Simulation summary

clean (0001) facet of α-phase Al₂O₃, ordered monolayer of the thiol C11H24S (R-SH → RS* + H*, R = undecyl, H* on a surface anion)
functional: optB88-vdW on rev-vdW-DF2 geometries
remark: this kind of calculation missed its lab check
grafting density giving the lowest per-molecule energy (of 2.56, 3.41 and 5.11): 2.56 molecules/nm²

reaction SiCl(NH₂)₂(g) + e⁻ → SiCl(NH₂)(g) + NH₂⁺(g) + 2e⁻
functional: r2SCAN-D4//ωB97X-D3(BJ)
remark: not checked against measurements
reaction threshold energy from thermochemistry at 0 K: 13.71 eV

a-InGaZnO₄ at a low density of 4.75 g/cm³, Ga atom (neighbours O at 1.81, 1.84 and 1.85 Å; H at 1.82 Å; nearest metal Zn at 3.17 Å; 1.82 Å from the defect) with the most spin in its sphere at an O vacancy holding two H (charge +1; as H2; the missing O was bonded to 2 In, 1 Ga and 1 Zn; nearest metals Zn at 2.2 Å, Ga at 2.3 Å, In at 2.6 Å, In at 2.6 Å and Ga at 3.2 Å)
functional: HSE06 on r2SCAN geometries
remark: not checked against measurements; a learned potential made the glass; this method's Ga and In couplings were 30 to 70% too small in two measured radicals; the isotropic part lacks core polarization; this form is never the stable one in HSE06
isotropic average Tr(A)/3 of the ⁶⁹Ga hyperfine tensor: 1451 MHz
smallest-magnitude principal value of the ⁶⁹Ga hyperfine tensor: 1379 MHz
principal ⁶⁹Ga hyperfine coupling constant of intermediate magnitude: 1382 MHz
⁶⁹Ga HFC tensor principal value of greatest magnitude: 1590 MHz

a-In–Ga–Zn–O with cation ratio In:Ga:Zn = 1:3:2, O atom (neighbours Ga at 1.90 Å (which has 3 O), Ga at 1.93 Å (4 O), Zn at 2.11 Å (4 O), Ga at 2.21 Å (5 O); 2.8 Å from the defect) at an O vacancy (charge +1; the missing O was bonded to 1 Ga and 3 Zn; nearest metals Zn at 1.4 Å, Ga at 1.6 Å, Ga at 3.2 Å, Zn at 3.2 Å and Ga at 3.6 Å)
functional: r2SCAN
remark: not checked against measurements; a learned potential made the glass; this form is never the stable one in HSE06
Fermi contact coupling A_iso of ¹⁷O: -36.1 MHz
¹⁷O hyperfine principal value (smallest in magnitude): -26.2 MHz
¹⁷O hyperfine tensor eigenvalue of second-largest magnitude: -26.4 MHz
principal ¹⁷O hyperfine coupling constant of largest magnitude: -55.6 MHz

gas-phase reaction SeH(CF3) → Se + CHF3
functional: ωB97M(2)//ωB97M-V
remark: not checked against measurements; the products need a change of spin
one-step enthalpy of the transition state relative to the reactants at 298 K: 263.0 kJ mol⁻¹

a-WO₃ with 4.1 OH/nm² (W native oxide model), reaction O-H* + Ru(acac)2(CO)2 → O-Ru(acac)(CO)2* + Hacac (Ru(acac)2(CO)2 = bis(acetylacetonato)dicarbonylruthenium), surface cell area 1.46 nm², p = 10 Pa
functional: transition-state theory on rev-vdW-DF2//r2SCAN+rVV10
remark: this method missed its lab check on sticking probabilities; a higher saddle may lie on the way; one patch of a glass that a learned potential made; the saddle covers only part of the step
log10 of the net rate per site in s⁻¹ at 150 °C, ignoring competing reactions: -2.7
log10 of the net rate per site in s⁻¹ at 250 °C, ignoring competing reactions: -2.8
log10 of the net rate per site in s⁻¹ at 350 °C, ignoring competing reactions: -2.8
log10 of the net rate per site in s⁻¹ at 450 °C, ignoring competing reactions: -2.8

4H-SiC (P63mc), interstitial P, 4H polytype, charge +1, no free-carrier scattering, 1e20 defects/cm³
functional: r2SCAN + T-matrix and Boltzmann transport
remark: this method missed its lab check on dopants that give free carriers; the defect's scattering is probably a little low
κ_L (⊥ c, 300 K): 164 W/(m K)
c-axis lattice thermal conductivity κ_L at 300 K: 144 W/(m K)

H₂O* → OH* + H* on the Ni/Si-terminated NiSi(010) surface (lattice parameters b < a < c)
functional: rev-vdW-DF2
remark: not checked against measurements
ΔE_r (each adsorbed species calculated separately): -1.04 eV